First-principles data

When U3N5 in P21/c is calculated with r2SCAN meta-GGA, the density is 11.42 g/cm³, the energy above competing phases is 10 meV/atom, the cohesive energy is 6.70 eV/atom and the states at Fermi level is 0.32 per eV per atom. When the (210) surface of Co2Rh in Pnma is calculated with r2SCAN meta-GGA, the work function is 4.9 eV.